{"compound": "K₂TiF₆(10-10) surface", "space_group": "P-3m1", "system": "thickness t = 19.8 Å", "method": "PBE", "ionisation energy [eV]": 7.3}